First-principles data

compound	symmetry	system	theory	average volume per atom [A^3/atom]
Au6 Hg2 Pt3 Zn1	Cmm2	-2% biaxial strain parallel to (100)	HSEsol	16.5
Al7 Ba2 Zn1	P$\bar{4}$m2	-	OFR2	22.8